First-principles data

With HSE06, we obtain for monoclinic Ag₂Ga₂SeSTe₂ in C2 (+1% biaxial strain in the (001) plane) a computed bandgap of 1.4 eV.
Calculations on rhombohedral BiAsSe₃ in R3m (at 1 GPa) with rVV10 yield a softest optical mode frequency at q = 0 (negative if unstable) of 40.49 cm-1.
Calculations on cubic Cu₃AuN in Pm-3m with r2SCAN yield an E_form of 0.1 eV/atom.
Calculations on orthorhombic TiSi₂C₃ in Imm2 with RPA@r2SCAN yield an E_form of -0.1 eV/atom.
Calculations on trigonal La₂C in P-3m1 with HSE03+SOC yield a computed bandgap of 0.0 eV.
Calculations on trigonal GaAl₅N₄P₂ in P3m1 (at 3 GPa) with WC yield a computed bandgap of 0.0 eV.
Calculations on tetragonal Ir₈CoRu in P4/m with MACE-MPA-0 (machine-learned potential) yield an E_form of 0.0 eV/atom.
With optB86b-vdW, we obtain for cubic NbLiCu₄ in F-43m a computed bandgap of 0.0 eV.